Formula; Symmetry; Case; Functional; Remark; Isotropic ²⁷Al hyperfine coupling a [MHz]; Axial ²⁷Al hyperfine coupling b (A∥ = a + 2b) [MHz]
wurtzite AlN; P63mc; B on Al's site next to Li on Al's site, charge 0, spin 1, about C1 symmetry, nucleus: Al with 4 N at 1.87 to 1.91 Å, 4.57 Å from the atom with the most spin; PBEsol on HSE06 geometries; the isotropic part lacks core polarization; -9.27; 0.35
α-alumina; R-3c, No. 167; bismuth at the aluminum position, charge +1, spin 1/2, about C3 symmetry, nucleus: Al with 6 O at 1.82 to 2.00 Å, 3.43 Å from the atom with the most spin, mean of 3 alike; PBEsol on HSE06 geometries; the isotropic part lacks core polarization; -3.37; 0.45